First-principles data

According to r²SCAN+rVV10, a lone Mn adatom on 3% biaxially compressed Pt(111) has a shortest interatomic distance to Pt at the equilibrium adsorption site (lowest in energy) of 2.51 Å, an adsorption height at the most stable site, measured from the clean surface's topmost atom of 2.02 Å, a net Bader charge at the lowest-energy adsorption site of 0.95 e, a magnitude of the Hirshfeld atomic spin population N↑ − N↓ of the adatom at the minimum-energy site of 4.62 Bohr magnetons and a hcp−fcc hollow-site energy difference of -0.005 eV.